DFT results

compound	symmetry	case	theory	result
SnSiGe₂	Pmc2₁, #26	neutral Ge-on-Si antisite defect (Ge(Si)) (site 2 of 2), simulation box of 32 atoms	r²SCAN50	computed widest gap in the density of states around E_F 2.163 eV; computed highest occupied to lowest unoccupied eigenvalue gap 2.163 eV
Cu₂W₂O₇	P1̄, #2	-	r2SCAN	cell volume per atom 12.2 Å³/atom